Formula; Space group; Method; Result
BaLaInS4; P2_1/m; HSE06; "theoretical E_g^dir 2.68 eV; theoretical E_gap with SO coupling 2.48 eV"
C15H11NO; P-1; HSE06; "theoretical E_g^dir 3.53 eV; theoretical E_gap with SO coupling 3.33 eV"
Ca3Ta2O8; Cmce; HSE06; "theoretical E_g^dir 6.14 eV; theoretical E_gap with SO coupling 6.13 eV; theoretical smallest same-k valence-to-conduction gap with SOC 6.13 eV"
Cu2OsBr6; R-3; HSE06; theoretical E_g^dir 1.12 eV
LiLa2TcO6; P21/c; r2SCAN; theoretical E_g^dir 0.25 eV
HfTiCo2Sb2; Pm; HSE06; "theoretical E_g^dir 1.42 eV; theoretical E_gap with SO coupling 1.42 eV; theoretical smallest same-k valence-to-conduction gap with SOC 1.43 eV"
BaTi2TeO8; C2/m; HSE06; "theoretical E_g^dir 5.15 eV; theoretical E_gap with SO coupling 4.94 eV; theoretical smallest same-k valence-to-conduction gap with SOC 5.15 eV"
CsScGeCl6; P312; HSE06; "theoretical E_g^dir 4.37 eV; theoretical E_gap with SO coupling 4.35 eV"